Calculations on Ga4Se4TeS (C2/m) (on the lattice of Sb4Se4TeS) with r2SCAN+rVV10 yield a density of states within about 0.2 eV of the Fermi energy of 0.294 states/eV per atom.
With DFT-HSE06, we obtain for ordered Mo0.5W0.5FeAs2 (Pm) a density of states within about 0.2 eV of the Fermi energy of 0.360 states/eV per atom, a spin polarization around the Fermi energy of 2.64 % and a maximum spin magnetic moment on a single atom of 3.154 Bohr magnetons.